Computed values

| compound | case | method | remark | result |
|---|---|---|---|---|
| tetragonal-phase (P4mm) BaTiO$_3$(001) with RuO$_2$-terminated SrRuO$_3$(001) top and bottom contacts shorted together | monodomain ferroelectric of 21 cation planes with BaO terminations, cubic-perovskite-type SrRuO$_3$ epitaxially strained to it, atomically sharp interfaces | spin-polarized r²SCAN+rVV10 on geometries relaxed without spin | the same calculation in r2SCAN+rVV10 missed its lab check; sensitive to spin; a band edge is near the Fermi level in r2SCAN+rVV10, so carriers may spill into the film; includes any change in the interface's bonding | n-type Schottky barrier for P away from the electrode relative to P toward it 0.79 eV |
| short-circuited NbN(111)/wz-Al$_{0.75}$Y$_{0.25}$N(0001)/NbN(111) heterostructure with each electrode terminated by its Nb plane | 8 cation layers, ordered alloy whose minority cations form zigzag chains, rocksalt NbN pseudomorphic to the film, single ferroelectric domain, abrupt junctions | LDA on r²SCAN+rVV10 geometries | the same calculation in r2SCAN+rVV10 missed its lab check; the electrode is strained by up to 7.4%; an electrode reconstructed; includes any change in the interface's bonding | n-type Schottky barrier for P away from the electrode relative to P toward it -0.27 eV |
| parallel-plate capacitor of wurtzite-type Al$_{0.67}$Sc$_{0.33}$N(0001) with both Pt(111) plates grounded | 8 cation planes thick, ordered alloy with zigzag chains of the rarer cation, fcc Pt strained to fit the film, abrupt single-domain model, with 1/3 N removed for each outermost cation at its top interface, at the top electrode | r²SCAN+rVV10 | this method missed its lab check; includes any change in the interface's bonding | n-type Schottky barrier for P away from the electrode relative to P toward it 1.31 eV; n-type SBH difference between polarization states (away from minus toward the electrode, scaled to large film thickness) 1.36 eV; effective charge-screening length l$_{eff}$ 0.057 Å |
| polar Pca2_1 Hf$_{0.5}$Zr$_{0.5}$O$_2$(001) slab between the (110) faces of two molybdenum electrodes shorted together | 8 cation planes thick, ordered alloy, bcc Mo strained to fit the film, abrupt single-domain model, polarization counted from cubic fluorite, with 1/6 O added for each outermost cation at its top interface, at the bottom electrode | TASK on r²SCAN+rVV10 geometries | the same calculation in r2SCAN+rVV10 missed its lab check; includes any change in the interface's bonding | n-type Schottky barrier for P away from the electrode relative to P toward it 0.11 eV |
| TaC/o-ZrO$_2$/TaC stack in short circuit ((001)-oriented Pca2_1 film, C-terminated (111) electrodes) | single-domain slab with 8 cation planes, rock-salt-structured TaC strained to match it, abrupt contacts, P = 0 for cubic fluorite | PBEsol on r²SCAN+rVV10 geometries | the same calculation in r2SCAN+rVV10 missed its lab check; an electrode reconstructed; includes any change in the interface's bonding | n-type Schottky barrier for P away from the electrode relative to P toward it -0.03 eV |
| MoN/o-HfO$_2$/MoN stack in short circuit ((111)-oriented Pca2_1 film, N-terminated (0001) electrodes) | film: 6 cation layers, single domain, electrodes: NiAs-type MoN strained to film, interfaces: abrupt, polarization reference: cubic fluorite | RPBE on r²SCAN+rVV10 geometries | the same calculation in r2SCAN+rVV10 missed its lab check; the electrode is strained by up to 5.9%; an electrode reconstructed; includes any change in the interface's bonding | n-type Schottky barrier for P away from the electrode relative to P toward it 0.20 eV |
| tetragonal PbTiO$_3$(001) thin film (space group P4mm) with platinum (001) top and bottom electrodes shorted together | 17 cation planes with TiO$_2$ outermost, ε$_{biaxial}$ = -2%, Pt in the fcc structure strained to the film's in-plane cell, sharp-interface monodomain model | TASK on r²SCAN+rVV10 geometries | the same calculation in r2SCAN+rVV10 missed its lab check; includes any change in the interface's bonding | n-type Schottky barrier for P away from the electrode relative to P toward it -0.16 eV |
| a shorted capacitor of polar (Pca21) ZrO2 (001) between Al(111) electrodes | 8 cation planes thick, fcc Al strained to fit the film, abrupt single-domain model, polarization counted from cubic fluorite | PBEsol with a finer k-mesh on r²SCAN+rVV10 geometries | the same calculation in r2SCAN+rVV10 missed its lab check; the electrode is strained by up to 6.5%; includes any change in the interface's bonding | n-type Schottky barrier for P away from the electrode relative to P toward it -0.06 eV |
| a shorted capacitor of polar (Pca21) Hf0.5Zr0.5O2 (001) between Ti-ended TiN(111) electrodes | 8 cation planes thick, ordered alloy, at -1% biaxial strain, rock-salt TiN strained to fit the film, abrupt single-domain model, polarization counted from cubic fluorite | PBEsol with a finer k-mesh on r²SCAN+rVV10 geometries | the same calculation in r2SCAN+rVV10 missed its lab check; includes any change in the interface's bonding | n-type Schottky barrier for P away from the electrode relative to P toward it 0.07 eV |
| a shorted capacitor of polar (Pca21) Hf0.5Zr0.5O2 (001) between C-ended TaC(111) electrodes | 8 cation planes thick, ordered alloy, rock-salt TaC strained to fit the film, single domain, polarization counted from cubic fluorite | r²SCAN+rVV10 | this method missed its lab check; an electrode reconstructed; an interface reacted; includes any change in the interface's bonding | n-type Schottky barrier for P away from the electrode relative to P toward it -0.18 eV; n-type SBH difference between polarization states (away from minus toward the electrode, scaled to large film thickness) -0.16 eV; effective charge-screening length l$_{eff}$ -0.013 Å |
| IrO$_2$/o-HfO$_2$/IrO$_2$ stack in short circuit ((001)-oriented Pca2_1 film, O-terminated (100) electrodes) | 8 cation planes thick, rutile IrO2 strained to fit the film, abrupt single-domain model, polarization counted from cubic fluorite | PBEsol with a finer k-mesh on r²SCAN+rVV10 geometries | the same calculation in r2SCAN+rVV10 missed its lab check; the electrode is strained by up to 5.1%; includes any change in the interface's bonding | n-type Schottky barrier for P away from the electrode relative to P toward it 1.78 eV |
| polar Pca2_1 Hf$_{0.5}$Zr$_{0.5}$O$_2$(001) slab between the (110) faces of two tungsten electrodes shorted together | 8 cation planes thick, ordered alloy, bcc W strained to fit the film, abrupt single-domain model, polarization counted from cubic fluorite, with 1/2 O removed and 1/2 N added for each outermost cation at its top interface, at the bottom electrode | TASK on r²SCAN+rVV10 geometries | the same calculation in r2SCAN+rVV10 missed its lab check; includes any change in the interface's bonding | n-type Schottky barrier for P away from the electrode relative to P toward it -0.45 eV |
| a shorted capacitor of tetragonal (P4mm) KNbO3 (001) between SrO-ended SrIrO3(001) electrodes | 17 cation planes thick, ending in NbO2, cubic perovskite SrIrO3 strained to fit the film, abrupt single-domain model | TASK on r²SCAN+rVV10 geometries | the same calculation in r2SCAN+rVV10 missed its lab check; sensitive to the k-mesh; carriers spilled into the film in r2SCAN+rVV10, so barriers and fields reflect a pinned band edge, not the interface; includes any change in the interface's bonding | n-type Schottky barrier for P away from the electrode relative to P toward it 0.74 eV |
| polar Pca2_1 Hf$_{0.5}$Zr$_{0.5}$O$_2$(111) slab between the (0001) faces of two ruthenium electrodes shorted together | 6 cation planes thick, ordered alloy, hcp Ru strained to fit the film, abrupt single-domain model, polarization counted from cubic fluorite, with Al in place of all the outermost cations and 1/2 O removed for each outermost cation at its top interface, at the bottom electrode | PBEsol with a finer k-mesh on r²SCAN+rVV10 geometries | the same calculation in r2SCAN+rVV10 missed its lab check; includes any change in the interface's bonding | n-type Schottky barrier for P away from the electrode relative to P toward it -0.16 eV |
| short-circuited NbN(111)/wz-Al$_{0.67}$Sc$_{0.33}$N(0001)/NbN(111) heterostructure with each electrode terminated by its Nb plane | 8 cation layers, ordered alloy whose minority cations form zigzag chains, rocksalt NbN pseudomorphic to the film, single ferroelectric domain, abrupt junctions | TASK on r²SCAN+rVV10 geometries | the same calculation in r2SCAN+rVV10 missed its lab check; the electrode is strained by up to 5.0%; includes any change in the interface's bonding | n-type Schottky barrier for P away from the electrode relative to P toward it 0.65 eV |
| polar Pca2_1 HfO$_2$(001) slab between the (0001) faces of two rhenium electrodes shorted together | 8 cation layers thick, hcp Re strained to match the film, abrupt interfaces, single domain, polarization relative to cubic fluorite | LDA on r²SCAN+rVV10 geometries | the same calculation in r2SCAN+rVV10 missed its lab check; the electrode is strained by up to 5.3%; includes any change in the interface's bonding | n-type Schottky barrier for P away from the electrode relative to P toward it -0.95 eV |
| a shorted capacitor of polar (Pca21) Hf0.5Zr0.5O2 (001) between Zr(0001) electrodes | 8 cation planes thick, ordered alloy, hcp Zr strained to fit the film, abrupt single-domain model, polarization counted from cubic fluorite | r²SCAN+rVV10 | this method missed its lab check; the electrode is strained by up to 6.6%; an electrode reconstructed; includes any change in the interface's bonding | n-type Schottky barrier for P away from the electrode relative to P toward it -0.45 eV; n-type SBH difference between polarization states (away from minus toward the electrode, scaled to large film thickness) -0.39 eV; effective charge-screening length l$_{eff}$ -0.032 Å |
| tetragonal-phase (P4mm) PbTiO$_3$(001) with RuO$_2$-terminated SrRuO$_3$(001) top and bottom contacts shorted together | 17 cation planes thick, ending in PbO, cubic perovskite SrRuO3 strained to fit the film, abrupt single-domain model, with Sr in place of all the outermost cations at its top interface, at the bottom electrode | TASK on r²SCAN+rVV10 geometries | the same calculation in r2SCAN+rVV10 missed its lab check; carriers spilled into the film in r2SCAN+rVV10, so barriers and fields reflect a pinned band edge, not the interface; sensitive to spin; a band edge is near the Fermi level in r2SCAN+rVV10, so carriers may spill into the film; includes any change in the interface's bonding | n-type Schottky barrier for P away from the electrode relative to P toward it 1.12 eV |
| (001)-oriented polar orthorhombic Hf$_{0.5}$Zr$_{0.5}$O$_2$ film (space group Pca2_1) between two short-circuited RuAl(110) electrodes | 6 cation planes in the ordered alloy film, lattice mismatch taken up by straining the CsCl-type RuAl, sharp-interface monodomain model, polarization relative to the cubic fluorite parent | TASK on r²SCAN+rVV10 geometries | the same calculation in r2SCAN+rVV10 missed its lab check; the film is so thin that its interfaces distort its middle; includes any change in the interface's bonding | n-type Schottky barrier for P away from the electrode relative to P toward it 0.09 eV |
| zero-bias (short-circuit) FE-ZrO$_2$(001) (Pca2_1) capacitor with two SrO-terminated SrVO$_3$(001) contacts | 8 cation planes thick, cubic perovskite SrVO3 strained to fit the film, abrupt single-domain model, polarization counted from cubic fluorite | spin-polarized r²SCAN+rVV10 on geometries relaxed without spin | the same calculation in r2SCAN+rVV10 missed its lab check; the electrode is strained by up to 6.3%; sensitive to spin; includes any change in the interface's bonding | n-type Schottky barrier for P away from the electrode relative to P toward it -0.28 eV |
| a shorted capacitor of wurtzite GaN (0001) between NiAl(110) electrodes | 8 cation planes thick, CsCl-type NiAl strained to fit the film, abrupt single-domain model | r²SCAN+rVV10 | this method missed its lab check; a band edge is near the Fermi level in r2SCAN+rVV10, so carriers may spill into the film; includes any change in the interface's bonding | n-type Schottky barrier for P away from the electrode relative to P toward it -0.85 eV; n-type SBH difference between polarization states (away from minus toward the electrode, scaled to large film thickness) -0.83 eV; effective charge-screening length l$_{eff}$ -0.027 Å |
| parallel-plate capacitor of wurtzite-type AlN(0001) with both Al(110) plates grounded | 8-cation-layer film, fcc Al electrodes strained to the film's lattice, monodomain, sharp interfaces | RPBE on r²SCAN+rVV10 geometries | the same calculation in r2SCAN+rVV10 missed its lab check; includes any change in the interface's bonding | n-type Schottky barrier for P away from the electrode relative to P toward it -0.05 eV |
| a shorted capacitor of tetragonal (P4mm) KNbO3 (001) between Ru-ended RuAl(001) electrodes | 17 cation planes thick, ending in NbO2, CsCl-type RuAl strained to fit the film, abrupt single-domain model | r²SCAN+rVV10 | this method missed its lab check; the electrode is strained by up to 5.8%; sensitive to the k-mesh; carriers spilled into the film in r2SCAN+rVV10, so barriers and fields reflect a pinned band edge, not the interface; includes any change in the interface's bonding | n-type Schottky barrier for P away from the electrode relative to P toward it 0.89 eV; n-type SBH difference between polarization states (away from minus toward the electrode, scaled to large film thickness) 1.29 eV; effective charge-screening length l$_{eff}$ 0.151 Å |
| a shorted capacitor of wurtzite Al0.75Sc0.25N (0001) between Co(0001) electrodes | 8 cation planes thick, ordered alloy with zigzag chains of the rarer cation, hcp Co strained to fit the film, abrupt single-domain model | LDA on r²SCAN+rVV10 geometries | the same calculation in r2SCAN+rVV10 missed its lab check; an electrode reconstructed; includes any change in the interface's bonding | n-type Schottky barrier for P away from the electrode relative to P toward it -0.25 eV |